Computed values

otherwise H-saturated Si(001)(2×1), reaction SiH3* → SiH* + H2(g) (elimination from an adsorbed fragment; the group's H leaves with one of its own H atoms) at the two atoms of one dimer (Si-SiH3 and Si-H), 2.36 nm² supercell by transition-state theory on HSE06-D3(BJ)//r²SCAN+rVV10 (remark: not checked against measurements) => log k (base 10, s⁻¹), 400 °C -2.2, log k (base 10, s⁻¹), 600 °C 1.4, log k (base 10, s⁻¹), 800 °C 3.6, log k (base 10, s⁻¹), 1000 °C 5.1
α-cristobalite SiO2(101) with 4.9 single silanols per nm², reaction O-MoOCl3* + H2O → O-MoOCl2(OH)* + HCl (co-reactant's ligand exchange; following O-H* + MoOCl4 → O-MoOCl3* + HCl; the grafted Mo is bonded to one O of the surface), 1.63 nm² cell by transition-state theory on ωB97M-V//r²SCAN+rVV10 (remark: r2SCAN+rVV10 missed its lab check on barriers; the products lie above the transition state) => log10 k_ads→TS (k in s⁻¹) at 300 °C 6.6, log10 k_ads→TS (k in s⁻¹) at 400 °C 7.4